First-principles data

formula  symmetry  case  theory  remark  result
stishovite (SiO2)  -  zinc replacing silicon (ZnSi), sublattice concentration 1/8  PBEsol  -  energy of substitution 7.83 eV
ZnCr2Te4  Fd-3m  neutral Cr vacancy, 28-atom cell  PBEsol+DMFT  -  largest local d moment surviving at long times in the paramagnet 3.431 Bohr magnetons; largest instantaneous d-shell moment m_inst 3.634 Bohr magnetons
CaAuF4  I4/mcm  neutral antisite calcium on the gold sublattice (CaAu), 24-atom simulation cell  r2SCAN  -  mean radial displacement of the defect's first coordination shell (positive outward) 0.076 Å; largest host-atom relaxation distance 0.276 Å
ZnMoN2  P63mc  -  PBEsol  -  computed bandgap 0.00 eV
CrTi2Te4  C2/m  -  PBEsol  -  atomic volume 22.6 Å³/atom
NiSn6Bi  C2/m  -  SevenNet-l3i5 (machine-learned potential)  -  Voigt–Reuss–Hill shear modulus 5.87 GPa; Hill-averaged Young's modulus 16.72 GPa; Poisson's ratio (Voigt–Reuss–Hill average) 0.425; longitudinal acoustic velocity (polycrystalline average) 2.551 km s⁻¹; transverse sound velocity vt of the polycrystalline aggregate 0.921 km s⁻¹; Debye temperature ΘD from the average sound velocity 100.9 K
CaY2Ag6  P6/mmm  -  r2SCAN  -  heat of formation -0.26 eV per atom
LuOBr  R-3m  sheet, 1 layer  r2SCAN+D3(BJ)  -  CBM effective mass 0.88 m0
Sn6Te4S5  P1  -  OFR2  doubtful: it includes the strain energy of another functional's geometry  energy relative to the composition-weighted average of Sn2Te3 and Sn2S3 in their R-3m forms 27.24 meV/atom
In3Al2P3Sb2  Cm  neutral antisite phosphorus on the aluminum sublattice (PAl) (next to 4 Sb), 30-atom supercell, referenced to the pure elements  PBEsol  -  formation enthalpy 1.73 eV
Nb3S4  P63/m  vanadium replacing niobium, sublattice concentration 1/12  LDA  doubtful: it includes the strain energy of another functional's geometry  energy of substitution 0.45 eV
GdPdAl  -  (10-10) film, about 12 Å thick, with Y for the outermost Gd  r2SCAN  -  WF 2.97 eV
NbWSi3C5  P3m1  phosphorus replacing carbon (PC) (site 4 of 5), sublattice concentration 1/20  HSE12  -  D(E) averaged from about 0.4 eV below to about 0.4 eV above EF 0.227 states/eV per atom
Ti2HfIr2CoAlGa  I212121  -  PBEsol  -  heat of formation -0.63 eV per atom
Ta3VFe4P4  Pm  -  r2SCAN  -  heat of formation -0.71 eV per atom
cubic perovskite CsMnCl3  -  -  r2SCAN+rVV10  -  computed largest Eg near the Fermi energy 3.837 eV; computed energy of the lowest unoccupied state relative to the highest occupied state 3.837 eV
ErMn2Si2  I4/mmm  (100) surface, 3.8 Å film  r2SCAN  -  spin polarization ratio near the Fermi energy -28.90 %; maximum spin magnetic moment on a single atom 3.274 Bohr magnetons
TiMnS4  P2/m  -  rVV10  -  magnetic moment 0.49 μB per atom
Fe3Ga2  R-3m  -  PBEsol  -  atomic volume 12.0 Å³/atom
HfFeGe  I4/mmm  (001) facet, 19.7 Å thick layer  PBEsol  -  surface formation energy 1.52 J m⁻²
Rh2CoAl3  P4/mmm  neutral Al vacancy (14-fold site), 24-atom cell, from the pure elements  LDA  -  formation enthalpy 3.17 eV
Na2In2SiS6  Cc  aluminum replacing silicon (AlSi), sublattice concentration 1/4  HISS  -  computed energy of the lowest unoccupied state relative to the highest occupied state 2.104 eV; net μ_spin per cell 1 Bohr magnetons; maximum spin magnetic moment on a single atom 0.364 Bohr magnetons
SbAs2Se6  C2/c  (110) facet, 15.8 Å thick layer  PBEsol  doubtful  D(E) averaged from about 0.2 eV below to about 0.2 eV above EF 0.241 states/eV per atom
KAsF6  R-3m  (11-20) facet, 3.7 Å thick layer  HSE06  -  electron affinity χ 2.45 eV